Calculated properties

BaAu2Sn2 (space group I4/mmm)
functional: DFT-r2SCAN
DOS at the Fermi level (SOC included): 0.39 per eV per atom

Au2Si (space group Fm-3m)
functional: DFT-r2SCAN
DOS at the Fermi level (SOC included): 0.36 per eV per atom

Au2SnBi (space group R3m)
functional: r2SCAN+rVV10
DOS at the Fermi level (SOC included): 0.44 per eV per atom

Ti3MoIr2 (space group Cmmm)
functional: DFT-r2SCAN
DOS at the Fermi level (SOC included): 0.36 per eV per atom

Sr2MgPd4Sb3 (space group P-4m2)
functional: DFT-r2SCAN
DOS at the Fermi level (SOC included): 0.42 per eV per atom

La8CoRhPt2 (space group P2/m)
functional: DFT-r2SCAN
DOS at the Fermi level (SOC included): 0.72 per eV per atom
E_coh with spin-orbit coupling: 4.79 eV/atom

SrPt2P (space group P6222)
functional: DFT-r2SCAN
DOS at the Fermi level (SOC included): 0.38 per eV per atom

PtCu2Sn8 (space group C2/m)
functional: DFT-r2SCAN
DOS at the Fermi level (SOC included): 0.30 per eV per atom

Ni3Pt (space group Pmm2)
functional: DFT-r2SCAN
DOS at the Fermi level (SOC included): 1.24 per eV per atom
E_coh with spin-orbit coupling: 4.72 eV/atom

Ca2PtAu2 (space group C2/m)
functional: DFT-r2SCAN
DOS at the Fermi level (SOC included): 0.28 per eV per atom

Hf4VIr3 (space group I4/mmm)
functional: DFT-r2SCAN
DOS at the Fermi level (SOC included): 0.60 per eV per atom
E_coh with spin-orbit coupling: 6.79 eV/atom

NiRu2PtAl4 (space group R-3m)
functional: DFT-r2SCAN
DOS at the Fermi level (SOC included): 0.38 per eV per atom
E_coh with spin-orbit coupling: 5.38 eV/atom